Calculated properties

Formula	Symmetry	Case	Functional	Result
HfTi2N2	No. 71	-	DFT-r2SCAN	lattice constant a 3.116 Å; lattice constant b 4.108 Å; lattice constant c 9.612 Å; density 8.159 g/cm³; mean distance to the nearest neighbour 2.098 Å; shortest distance between two atoms 2.067 Å
MnAl12	No. 204	Pb substituting for Mn, 1-in-4 replacement	SevenNet-l3i5 (machine-learned potential)	substitution energy 3.73 eV